Simulation summary

With r²SCAN+rVV10, we obtain for monoclinic (P21/c) Hf0.5Zr0.5O2 with La on 6.25% and Si on 3.12% of cation sites and compensating vacancies on 1.56% of O sites (zero pressure, one Zr15Hf14La2SiO63 SQS) a mean BEC of La of 4.26 e, a mean BEC of Hf of 5.14 e, a mean BEC of Zr of 5.24 e, a mean BEC of Si of 3.87 e and a mean BEC of O of -2.58 e.
Calculations on Hf0.5Zr0.5O2, tetragonal, S.G. P42/nmc, cation sites 6.25% La and 6.25% Ta (in-plane cell vectors of the polar phase's (001) plane scaled by 0% biaxial strain, own orientation of lowest energy, one special quasi-random Hf14Zr14La2Ta2O64 cell) with r²SCAN+rVV10 (remark: the tetragonal cell is distorted, and is tetragonal only on average) yield a mean BEC of La of 4.27 e, a mean BEC of Hf of 5.31 e, a mean BEC of Zr of 5.39 e, a mean BEC of Ta of 6.22 e and a mean BEC of O of -2.67 e.
Calculations on t-HfO2:La (P42/nmc) with 6.25% La on the cation sublattice and 1.56% charge-compensating V_O on the O sublattice (zero pressure, one Hf30La2O63 SQS) with r²SCAN+rVV10 (remark: the tetragonal cell is distorted, and is tetragonal only on average) yield a mean BEC of La of 4.22 e, a mean BEC of Hf of 5.22 e and a mean BEC of O of -2.62 e.
Calculations on HfO2:(La,Nb) in the polar Pca2₁ phase, on 3.12% and 3.12% of cation sites respectively (zero pressure, one Hf30LaNbO64 SQS) with r²SCAN+rVV10 yield a mean BEC of La of 4.34 e, a mean BEC of Hf of 5.22 e, a mean BEC of Nb of 6.14 e and a mean BEC of O of -2.61 e.
Calculations on polar Pca2₁ HfO2 containing La on 12.5% of cation sites together with compensating O-site vacancies on 3.12% of O sites ((001) layer biaxially strained by 0%, one Hf28La4O62 quasirandom cell, no configurational averaging) with r²SCAN+rVV10 yield a mean BEC of La of 4.25 e, a mean BEC of Hf of 5.16 e and a mean BEC of O of -2.60 e.
Calculations on tetragonal (P42/nmc) HfO2 with La on 6.25% of the cation sites and compensating vacancies on 1.56% of the O sites (clamped to the polar phase's (111) plane at +2% biaxial strain, in its own lowest orientation, one quasi-random Hf30La2O63 cell) with r²SCAN+rVV10 (remark: the tetragonal cell is distorted, and is tetragonal only on average) yield a mean BEC of La of 4.21 e, a mean BEC of Hf of 5.17 e and a mean BEC of O of -2.60 e.
Calculations on tetragonal Hf0.5Zr0.5O2 (P42/nmc) whose cation sites are 6.25% La and 6.25% Al and whose O sites are 3.12% vacant for charge compensation (zero pressure, one Hf14Zr14La2Al2O62 SQS) with r²SCAN+rVV10 (remark: the tetragonal cell is distorted, and is tetragonal only on average) yield a mean BEC of La of 4.25 e, a mean BEC of Hf of 5.19 e, a mean BEC of Zr of 5.29 e, a mean BEC of Al of 3.06 e and a mean BEC of O of -2.60 e.
Calculations on monoclinic (P21/c) HfO2 with La on 3.12% and Sc on 3.12% of cation sites and compensating vacancies on 1.56% of O sites (zero pressure, one Hf30LaScO63 SQS) with r²SCAN+rVV10 yield a mean BEC of La of 4.32 e, a mean BEC of Hf of 5.11 e, a mean BEC of Sc of 3.96 e and a mean BEC of O of -2.57 e.
Calculations on tetragonal ZrO2 (P42/nmc) whose cation sites are 6.25% La and 3.12% Si and whose O sites are 1.56% vacant for charge compensation (zero pressure, one Zr29La2SiO63 SQS) with r²SCAN+rVV10 yield a mean BEC of La of 4.25 e, a mean BEC of Zr of 5.39 e, a mean BEC of Si of 3.77 e and a mean BEC of O of -2.68 e.
With r²SCAN+rVV10, we obtain for tetragonal Hf0.5Zr0.5O2 (P42/nmc) whose cation sites are 6.25% La and 3.12% Ce and whose O sites are 1.56% vacant for charge compensation (zero pressure, one Zr15Hf14La2CeO63 SQS) a mean BEC of La of 4.24 e, a mean BEC of Hf of 5.28 e, a mean BEC of Zr of 5.41 e, a mean BEC of Ce of 5.28 e and a mean BEC of O of -2.68 e.
Calculations on monoclinic (P21/c) HfO2 with La on 6.25% and Si on 3.12% of cation sites and compensating vacancies on 1.56% of O sites (zero pressure, one Hf29La2SiO63 SQS) with r²SCAN+rVV10 yield a mean BEC of La of 4.25 e, a mean BEC of Hf of 5.10 e, a mean BEC of Si of 4.01 e and a mean BEC of O of -2.55 e.
With r²SCAN+rVV10, we obtain for polar orthorhombic (Pca21) Hf0.5Zr0.5O2 with La on 6.25% of the cation sites and compensating vacancies on 1.56% of the O sites ((001) film at +1% biaxial strain, one quasi-random Hf15Zr15La2O63 cell) a mean BEC of La of 4.29 e, a mean BEC of Hf of 5.23 e, a mean BEC of Zr of 5.29 e and a mean BEC of O of -2.64 e.
With r²SCAN+rVV10, we obtain for polar Pca2₁ ZrO2 containing La on 6.25% of cation sites together with compensating O-site vacancies on 1.56% of O sites ((001) layer biaxially strained by +3%, one Zr30La2O63 quasirandom cell, no configurational averaging) a mean BEC of La of 4.27 e, a mean BEC of Zr of 5.35 e and a mean BEC of O of -2.68 e.
Calculations on La-substituted m-phase Hf0.5Zr0.5O2 (P21/c) with a La cation fraction of 12.5% and a compensating O-vacancy fraction of 3.12% (in-plane cell vectors of the polar phase's (001) plane scaled by -2% biaxial strain, own orientation of lowest energy, one special quasi-random Hf14Zr14La4O62 cell) with r²SCAN+rVV10 yield a mean BEC of La of 4.31 e, a mean BEC of Hf of 5.15 e, a mean BEC of Zr of 5.21 e and a mean BEC of O of -2.62 e.
With r²SCAN+rVV10, we obtain for tetragonal (P42/nmc) ZrO2 with La on 12.5% of the cation sites and compensating vacancies on 3.12% of the O sites, with the dopants filling adjacent cation planes in turn, normal to the polar phase's b axis (stress-free, Zr28La4O62 cell) (remark: the tetragonal cell is distorted, and is tetragonal only on average) a mean BEC of La of 4.26 e, a mean BEC of Zr of 5.36 e and a mean BEC of O of -2.70 e.
With r²SCAN+rVV10, we obtain for ZrO2:(La,Ta) in the polar Pca2₁ phase, on 3.12% and 3.12% of cation sites respectively (zero pressure, one Zr30LaTaO64 SQS) a mean BEC of La of 4.36 e, a mean BEC of Zr of 5.38 e, a mean BEC of Ta of 6.30 e and a mean BEC of O of -2.69 e.
Calculations on tetragonal ZrO2 (P42/nmc) whose cation sites are 12.5% La and 6.25% Si and whose O sites are 3.12% vacant for charge compensation (zero pressure, one Zr26La4Si2O62 SQS) with r²SCAN+rVV10 (remark: the tetragonal cell is distorted, and is tetragonal only on average) yield a mean BEC of La of 4.24 e, a mean BEC of Zr of 5.33 e, a mean BEC of Si of 3.61 e and a mean BEC of O of -2.63 e.
Calculations on La–Gd co-doped polar o-phase ZrO2 (Pca2_1) with La on 6.25% and Gd on 6.25% of cation sites, compensated by vacancies on 3.12% of O sites (zero pressure, one Zr28La2Gd2O62 SQS) with r²SCAN+rVV10 (remark: the polar phase is strongly distorted) yield a mean BEC of La of 4.30 e, a mean BEC of Zr of 5.32 e, a mean BEC of Gd of 4.05 e and a mean BEC of O of -2.67 e.
With r²SCAN+rVV10, we obtain for La–Ge co-doped polar o-phase ZrO2 (Pca2_1) with La on 12.5% and Ge on 6.25% of cation sites, compensated by vacancies on 3.12% of O sites (zero pressure, one Zr26La4Ge2O62 SQS) (remark: the polar phase is strongly distorted; a more distorted form of the stress-free polar phase is lower) a mean BEC of La of 4.29 e, a mean BEC of Zr of 5.32 e, a mean BEC of Ge of 3.86 e and a mean BEC of O of -2.63 e.
Calculations on ZrO2, tetragonal, S.G. P42/nmc, cation sites 3.12% La and 3.12% Nb (zero pressure, one Zr30LaNbO64 SQS) with r²SCAN+rVV10 yield a mean BEC of La of 4.26 e, a mean BEC of Zr of 5.46 e, a mean BEC of Nb of 6.02 e and a mean BEC of O of -2.72 e.
Calculations on tetragonal ZrO2 (P42/nmc) whose cation sites are 3.12% La and 3.12% Ga and whose O sites are 1.56% vacant for charge compensation (zero pressure, one Zr30LaGaO63 SQS) with r²SCAN+rVV10 yield a mean BEC of La of 4.25 e, a mean BEC of Zr of 5.41 e, a mean BEC of Ga of 3.27 e and a mean BEC of O of -2.70 e.
With r²SCAN+rVV10, we obtain for monoclinic (P21/c) HfO2 with La on 6.25% and Gd on 6.25% of cation sites and compensating vacancies on 3.12% of O sites (zero pressure, one Hf28La2Gd2O62 SQS) a mean BEC of La of 4.26 e, a mean BEC of Hf of 5.09 e, a mean BEC of Gd of 4.02 e and a mean BEC of O of -2.57 e.
Calculations on HfO2, tetragonal, S.G. P42/nmc, cation sites 6.25% La and 3.12% Mo (zero pressure, one Hf29La2MoO64 SQS) with r²SCAN+rVV10 (remark: the tetragonal cell is distorted, and is tetragonal only on average) yield a mean BEC of La of 4.28 e, a mean BEC of Hf of 5.27 e, a mean BEC of Mo of 6.30 e and a mean BEC of O of -2.62 e.
Calculations on La-substituted m-phase HfO2 (P21/c) with a La cation fraction of 12.5% and a compensating O-vacancy fraction of 3.12% (zero pressure, one Hf28La4O62 SQS) with r²SCAN+rVV10 yield a mean BEC of La of 4.26 e, a mean BEC of Hf of 5.09 e and a mean BEC of O of -2.57 e.